DFT results

the gas-phase DEA reaction RhCl2(NH2) + e⁻ → RhCl(NH2)⁻ + Cl was studied in PBE0-D3(BJ)//ωB97X-D3(BJ) (remark: not checked against measurements; a ground state's spin is unsure), where its minimum energy thermochemically required for the reaction at 0 K equals 0.56 eV. An O atom (bonded to 3 Ga; 3.02 Å from the defect) at an O vacancy holding two H (charge 0; as two H on metals; the missing O was bonded to 3 Ga; nearest metals Ga at 1.7 Å, Ga at 1.9 Å, Ga at 2.1 Å, Ga at 2.9 Å and Ga at 3.2 Å) in amorphous form of Ga<sub>2</sub>O<sub>3</sub> was studied in r2SCAN meta-GGA (remark: not checked against measurements; a learned potential made the glass; with the core hole its sign may differ), where its O 1s BE shift (initial state only) vs. mean O BE of the defect-free film equals 0.55 eV and its initial-state O 1s core-level binding energy shift relative to the same atom in the defect-free structure equals 0.01 eV. A Ga atom (bonded to 4 O at 1.80 to 1.94 Å) in a-InGaZnO<sub>4</sub> at a low density of 5.24 g/cm³ (defect-free, melt-quenched sample 1) was studied in HSE06 on r2SCAN geometries (remark: such values missed their lab check; a learned potential made the glass), where its nuclear quadrupole coupling constant C_Q of ⁷¹Ga equals 19.5 MHz. Ir(EtCp)(chd) adsorbed on Ir(211) (chd: 1,3-cyclohexadiene) was studied in rev-vdW-DF2, where its nearest-neighbor distance from adsorbate Ir to surface Ir equals 2.62 Å, its d(C_ads–Ir_surf), shortest equals 2.11 Å, its maximum C–C bond distance in the adsorbate equals 1.53 Å, its maximum Ir–C bond distance in the adsorbate equals 2.29 Å and its d(C–H) in the adsorbate equals 1.14 Å. a single gas-phase pair of neutral Be and Rh atoms (lowest potential curve found, separated-atom asymptote set to zero) was studied in scalar-relativistic CCSD(T) (remark: not checked against measurements), where its pair potential V(r) at r = 0.4 Å equals 730.6 eV, its pair potential V(r) at r = 0.45 Å equals 524.5 eV, its pair potential V(r) at r = 0.5 Å equals 385.9 eV, its pair potential V(r) at r = 0.6 Å equals 221.1 eV, its pair potential V(r) at r = 0.7 Å equals 131.2 eV and its pair potential V(r) at r = 0.8 Å equals 78.01 eV. rutile TiO2 with 2 Al for Ti and 1 Mo for Ti in 8 formula units (lowest arrangement found, stress-free, space group Imm2, the ideal rutile cell's axes a ≤ b) was studied in PBEsol on r2SCAN+rVV10 geometries (remark: not checked against measurements), where its average a-axis dynamical effective charge of molybdenum equals 7.27 e, its mean molybdenum dynamical effective charge along the b axis equals 7.27 e, its average Born effective charge of Mo along the c axis equals 6.38 e, its average a-axis dynamical effective charge of oxygen equals -2.52 e, its mean oxygen dynamical effective charge along the b axis equals -2.52 e and its average Born effective charge of O along the c axis equals -2.96 e. Within r2SCAN meta-GGA, Ru [P63/mmc] (in uniaxial strain normal to (0001), lateral lattice held) is found to have a separation of the neighboring ruthenium atoms pulled apart most under tensile loading to 0% strain of 2.641 Å, a separation of the neighboring ruthenium atoms pulled apart most under tensile loading to 1.2% strain of 2.662 Å, a separation of the neighboring ruthenium atoms pulled apart most under tensile loading to 3% strain of 2.693 Å and a separation of the neighboring ruthenium atoms pulled apart most under tensile loading to 6% strain of 2.745 Å. Within ωB97M-V without VV10//ωB97X-D3(BJ), gaseous NEt2 (name: diethylaminyl radical) (remark: not checked against measurements) is found to have an orientationally averaged static electronic polarizability of 9.40 Å3. Within B3LYP-D4/C-PCM with no outer waters, [SbOCl<sub>2</sub>(OH)<sub>3</sub>]2- in aqueous media (octahedral, S = 0) is found to have an O-H bond distance (most positive H) of 0.971 Å, a ZPVE of 113.5 kJ/mol and a coordination number of antimony of 6. Within harmonic transition-state theory on optB88-vdW//rev-vdW-DF2, AlCl<sub>2</sub>(ads) → AlCl(ads) + Cl(ads) on Al-terminated RuAl(100) (remark: the same calculation in rev-vdW-DF2 missed its lab check on barriers) is found to have a log10 k<sub>fwd</sub> (s⁻¹) at 200 °C of 9.5, a log10 k<sub>fwd</sub> (s⁻¹) at 300 °C of 10.1, a log10 k<sub>fwd</sub> (s⁻¹) at 400 °C of 10.5 and a log10(k<sub>rev</sub>/s⁻¹) at 300 °C, per site at unit coverages of 10.0. Within transition-state theory on rev-vdW-DF2, a single Cl adatom on 1L-WSe<sub>2</sub> (remark: the same calculation in r2SCAN+rVV10 missed its lab check on barriers; the prefactor is assumed, and may be tenfold off; only a scale, as the barrier is under 3 kT) is found to have a Γ<sub>hop</sub> per path in the easiest direction at 25 °C of 7.9e+11 s⁻¹, a Γ<sub>hop</sub> per path in the easiest direction at 100 °C of 1.5e+12 s⁻¹, a Γ<sub>hop</sub> per path in the easiest direction at 250 °C of 3.4e+12 s⁻¹ and a Γ<sub>hop</sub> per path in the easiest direction at 400 °C of 5.6e+12 s⁻¹. A loss peak (mostly the O-H stretch of weakly hydrogen-bonded OH bonded to Si) in the infrared difference spectrum (after less before, reacting groups only, field normal to the surface, 20 cm-1 line width) of the step O-H* + Hf(NEtMe)4 → O-Hf(NEtMe)3* + HNEtMe on α-cristobalite SiO<sub>2</sub>(101) with a single-silanol density of 4.9 nm⁻² (1.6 nm² supercell) was studied in r2SCAN+rVV10 (remark: not checked against measurements; the product may have lower forms), where its integrated IR intensity of a single line as high as the loss peak, per cell equals 18 km/mol. Within DFT-LDA, polar orthorhombic (Pca21) HfO2 with Y on 3.12% of the cation sites, Gd on 3.12% of the cation sites and compensating vacancies on 1.56% of the O sites (stress-free, one quasi-random Hf30YGdO63 cell) (remark: not checked against measurements) is found to have an orientationally averaged ε<sub>∞</sub> of 5.10. the aqueous cleavage of the Si-N bond of Si(NHSiH3)2(OH)-NHSiH3 (a cluster model of silicon nitride) by NH2O⁻ (3 further explicit waters, etchant at 1 mol/L, associative path) was studied in B3LYP-D4/C-PCM (remark: this method missed its lab check; ωB97M-V's Si-N barriers are far below those from measured etch rates), where its rise in G at 25 °C evaluated between the same two points as the ωB97M-V barrier equals 68.0 kJ/mol. Within r2SCAN on r2SCAN+rVV10 geometries, a surface Al atom (bonded to 3 N, and to N of the adsorbate; level with the adsorbate-free surface's top heavy atom; one of 2 alike) beside intact adsorbed SiH(NMe2)3 on bare AlN(10-10) (coverage 1.08 per nm²) (remark: at best metastable, as a reacted form is lower) is found to have an initial-state Bader charge of Al (no core hole) of 2.39 e and a q<sub>Bader</sub>(Al) with the core hole (hole charge included) of 2.65 e. the dissociation of adsorbed CH<sub>3</sub>NCN into adsorbed CH<sub>3</sub>N and CN on the Si-terminated CoSi<sub>2</sub>(111) surface was studied in RPBE//rev-vdW-DF2 (remark: not checked against measurements), where its energy change of the surface reaction, each species adsorbed on its own equals 0.53 eV.